Computed values

| formula | symmetry | system | theory | remark | result |
|---|---|---|---|---|---|
| CN substituting for Se in freestanding monolayer 2H-MoSe₂ | - | - | r2SCAN+rVV10 | such values missed their lab check | transition level above valence band (+1/0) 0.71 eV; transition level below conduction band (+1/0) 0.86 eV; transition level relative to the vacuum level (+1/0) -4.87 eV; transition level above valence band (0/-1) 1.46 eV; transition level below conduction band (0/-1) 0.11 eV; transition level relative to the vacuum level (0/-1) -4.12 eV |
| InN | - | Si_N | DD-RSH-CAM | an unsure finite-size correction; a charge may not be stable; this method missed its lab check | transition level above valence band (+5/+4) 0.15 eV; transition level below conduction band (+5/+4) 0.54 eV |
| vacancy of Mo in free-standing monolayer MoSSe (Janus 2H) | - | - | rev-vdW-DF2 | such values missed their lab check | transition level above valence band (+1/0) 0.01 eV; transition level below conduction band (+1/0) 1.60 eV; transition level relative to the vacuum level (+1/0) -5.85 eV; transition level above valence band (0/-1) 1.01 eV; transition level below conduction band (0/-1) 0.61 eV; transition level relative to the vacuum level (0/-1) -4.86 eV |
| zinc blende Si₀.₅Ge₀.₅ | - | N_Si, an ordered alloy, net spin 1 μB at charge 0 and 0 μB at charge -1, in a metastable form at charge -1 | HISS | the same atoms are lower as another defect; this method missed its lab check | transition level above valence band (0/-1) 1.16 eV; transition level below conduction band (0/-1) 0.19 eV |
| C | Fd3̄m, cubic | Mo_C, net spin 1 μB at charge +1 and 2 μB at charge 0 | DFT (r2SCAN) | this method missed its lab check | transition level above valence band (+1/0) 0.29 eV; transition level below conduction band (+1/0) 4.07 eV |
| zinc blende SiC | - | Hf_C | G0W0 from r2SCAN + r2SCAN relaxation energies | spin-orbit coupling matters here, and is left out; less sure for a partly filled d or f shell; a charge may not be stable; an unsure finite-size correction; not converged with the cell's size; not checked against measurements | transition level above valence band (+4/+3) 0.05 eV |
| ordered InAs₀.₂₅P₀.₇₅ | P4̄3m, cubic | Taᵢ, an ordered alloy | r2SCAN+rVV10 with HSE06 band edges | a lower state may be missing; spin-orbit coupling matters here, and is left out; less sure for a partly filled d or f shell; a charge may not be stable; an unsure finite-size correction | transition level above valence band (+5/+4) 0.22 eV; transition level below conduction band (+5/+4) 0.93 eV |
| rutile TiO2 | P42/mnm | interstitial Ni | hybrid DFT (HSE06) | a lower state may be missing; not converged with the cell's size; less sure for a partly filled d or f shell; a charge may not be stable; the host's gap is unsure; this method missed its lab check | transition level above valence band (+2/+1) 3.36 eV; transition level below conduction band (+2/+1) 0.04 eV; transition level above valence band (+1/0) 3.39 eV; transition level below conduction band (+1/0) 0.02 eV |
| In substitutional at the Ga site of freestanding single-layer GaSe | - | - | hybrid DFT (HSE06) | the defect holds the carrier little better than the perfect sheet does; the carrier is lower when delocalised; such values missed their lab check | transition level above valence band (0/-1) 3.23 eV; transition level below conduction band (0/-1) -0.38 eV; transition level relative to the vacuum level (0/-1) -3.08 eV |
| Si | - | Hᵢ-V_Si, in its lowest form at each charge | DD-r2SCAN | - | transition level above valence band (+1/0) 0.17 eV; pressure coefficient of the transition level's height above the valence band (+1/0) -33 meV/GPa; pressure coefficient of the transition level's depth below the conduction band (+1/0) 16 meV/GPa |
| Ge | - | V_Ge, net spin 2 μB at charge -2 and 1 μB at charge -3 | DD-r2SCAN | the spin is unsure | transition level above valence band (-2/-3) 0.58 eV; transition level below conduction band (-2/-3) 0.13 eV |
| ZrO2 | Pca21 | interstitial P | r2SCAN with HSE06 band edges | a lower state may be missing; the guest may have taken a host atom's site; the host's gap may be too narrow | transition level above valence band (+1/-3) 3.74 eV; transition level below conduction band (+1/-3) 1.76 eV |
| interstitial Bi in a-SiCN:H with 39 at.% H | - | mean over cells' lowest sites | r2SCAN+rVV10 on r2SCAN geometries | not checked against measurements; the glass is a bond-switching model; inside a band | transition level above valence band (+3/+2) -0.44 eV |
| ordered Ge₀.₂₅Si₀.₇₅ | P4̄m2, tetragonal | Ga_Ge, an ordered alloy | r2SCAN with HSE06 band edges + a hydrogenic model with r2SCAN's band mass | this method missed its lab check | transition level above valence band (0/-1) 0.03 eV; transition level below conduction band (0/-1) 0.90 eV |
| N on O's site in amorphous Ga-Zn oxide (Ga:Zn = 5:1) | - | at an O site originally bonded to Ga at 1.90 Å, Ga at 1.92 Å, Zn at 2.01 Å, Zn at 2.12 Å | DFT (r2SCAN) | a learned potential made the glass; not checked against measurements, and a related check on crystals missed; one site in one model | transition level above valence band (+1/-1) 0.84 eV |
| Ta_W–H_ad complex in free-standing monolayer 2H-WS₂ | - | - | rev-vdW-DF2 | the same atoms are lower as another defect; such values missed their lab check | transition level above valence band (0/-1) 1.98 eV; transition level below conduction band (0/-1) -0.12 eV; transition level relative to the vacuum level (0/-1) -3.95 eV |